amorphous In-Ga-Zn oxide (In:Ga:Zn = 3:2:1), Ga atom (neighbours O at 1.80, 1.81, 1.91 and 2.08 Å; nearest metal Ga at 3.08 Å; 2.22 Å from the defect) at an O vacancy (charge +2; the missing O was bonded to 1 In, 1 Ga and 1 Zn; nearest metals Ga at 2.2 Å, In at 2.5 Å, Zn at 2.6 Å, In at 3.1 Å and Ga at 3.5 Å)
functional: r2SCAN ΔSCF
remark: not checked against measurements; a learned potential made the glass; without the cell's charged background, about 0.2 eV higher per unit of positive charge
Ga 2p core-level binding energy shift relative to the Ga average in the defect-free film: 0.85 eV

extra O atom at an interstitial site near the amorphous HfO2/amorphous InGaZnO4 interface, 0.8 Å into the amorphous InGaZnO4 from interface 2, bonded to 1 Hf + 1 In + 1 O at charge +1, bonded to 1 Ga + 2 Hf at charge -2
functional: HSE06 hybrid DFT
remark: one site in one model; shallow levels aren't counted
stable charge state at the VBM of amorphous InGaZnO4: 1 e
stable charge q with the Fermi energy at the amorphous InGaZnO4 conduction-band edge: 0.00 e

MoSi2, (3 3 -2) facet, C11b structure, stepped surface near (110), unreconstructed, step termination ranked second in PBEsol stability (midpoint chemical potentials), edge atom of lowest coordination Si (5 neighbours), stoichiometric termination
functional: LDA on rescaled PBEsol geometries
remark: not checked against measurements
work function: 4.6 eV

α-Ga2O3 (R-3c) with Al at 3.12% of the Ga positions and a dopant density of 1.3 × 10²¹ /cm³, periodic charge-neutral doping, pristine r2SCAN lattice constants, SOC not included
functional: TASK on r2SCAN geometries
remark: not checked against measurements
zone-folding-corrected conduction-band group velocity relative to the undoped band's, at the Fermi level that one electron per dopant would give: 0.99
fraction of spectral weight remaining in the unfolded conduction band at the one-electron-per-dopant filling level: 99 %
Al-derived fraction of the conduction band (CB) at the nominal Fermi level for one electron per impurity: 0.3 %
contribution of the replaced host atom to the conduction band before doping, at the Fermi level for one electron per dopant: 1.7 %

initially bare 4H-SiC(11-20) after adsorption of 7.5 HBr per nm², cell area 1.07 nm²
functional: r2SCAN+rVV10
remark: this method missed its lab check on level shifts
change in vacuum level on surface modification, aligned to the potential in the slab interior: 0.35 eV

LaF3(0001), ligand transfer F* + SiCl3(CH3) → Cl* + SiFCl2(CH3), which hands Cl to a top La atom (originally bonded to 9 F), cell area 1.33 nm²
functional: transition-state theory on r2SCAN+rVV10
remark: this method missed its lab check on barriers; other bonds change too
log10 of the rate per empty site in s⁻¹ for gas-phase reactant at 1 Torr crossing the barrier at 150 °C: 4.2
log10 of the rate per empty site in s⁻¹ for gas-phase reactant at 1 Torr crossing the barrier at 250 °C: 3.6
log10 of the rate per empty site in s⁻¹ for gas-phase reactant at 1 Torr crossing the barrier at 350 °C: 3.1
log10 of the kinetic constant in s⁻¹ for the adsorbed molecule passing over the barrier at 150 °C: 9.8
log10 of the kinetic constant in s⁻¹ for the adsorbed molecule passing over the barrier at 250 °C: 10.4
log10 of the kinetic constant in s⁻¹ for the adsorbed molecule passing over the barrier at 350 °C: 10.8

amorphous GeSe2, one H2 molecule, at one cell's bottleneck, centred 2.21 Å from the nearest atom of the undisturbed glass, closest contact H to Se 2.72 Å
functional: rev-vdW-DF2 on r2SCAN+rVV10 geometries
remark: not checked against measurements; a learned potential made the glass
overall permeation barrier along the optimal minimum-energy path (MEP) through the glass, referenced to the isolated gas species: 0.37 eV
E_TS − E_min for diffusion (TS: highest point of the easiest path through the glass, min: lowest-energy site): 0.49 eV

reactant complex of the gas-phase abstraction TaH3Cp2 + O → TaH2Cp2 + OH, triplet electronic state
functional: ωB97M-V//ωB97X-D3(BJ)
remark: not checked against measurements; strong spin-orbit coupling is left out
enthalpy relative to the separated reactants at 298 K: -19.1 kJ mol⁻¹

amorphous InGaZnO4 (cooled at 270 K/ps), Zn atom (bonded to 4 O; 2.99 Å from the defect) at an O vacancy with one H 4.0 Å away (charge -1; as H on metal; the missing O was bonded to 2 In and 1 Ga; the metals nearest to the vacant site are Zn at 1.7 Å, In at 2.0 Å, In at 2.5 Å, Zn at 3.0 Å and Ga at 3.5 Å)
functional: HSE06 on r2SCAN geometries
remark: such values missed their lab check; a learned potential made the glass; it may ionize in a larger cell; metals trap two of the electrons, and in HSE06 such forms are almost never as stable as charge +1
⁶⁷Zn C_Q: 23.6 MHz

reaction of SiH3N(CH3)2 with H2O2 to form SiH3OOH and HN(CH3)2 in the gas phase
functional: transition-state theory with Eckart tunneling on CCSD(T)//ωB97X-D3(BJ)
remark: the same calculation in ωB97M-V missed its lab check on rates
log10 of the bimolecular rate constant in cm³/(molecule·s) at 100 °C (high-pressure limit): -21.0
log10 of the bimolecular rate constant in cm³/(molecule·s) at 200 °C (high-pressure limit): -19.6
log10 of the bimolecular rate constant in cm³/(molecule·s) at 300 °C (high-pressure limit): -18.7
log10 of the bimolecular rate constant in cm³/(molecule·s) at 400 °C (high-pressure limit): -18.0

elementary step AlH(CH2CHCH2)* + * → AlH* + CH2CHCH2* on Al-terminated Ni2Al3(10-11)
functional: rev-vdW-DF2
remark: this method puts whole depositions too far uphill
ΔE_rxn (species adsorbed separately): -0.32 eV

freestanding (111)-oriented ZrO2 thin film 5 cation layers thick, cut from the ferroelectric orthorhombic Pca2_1 phase, polar axis along c, each face with 1 × (2 N substituted for 3 O) per 46 Å² surface cell
functional: r2SCAN on r2SCAN+rVV10 geometries
remark: not checked against measurements
vacuum level step across the film (positive-polarization side minus negative-polarization side): -1.06 eV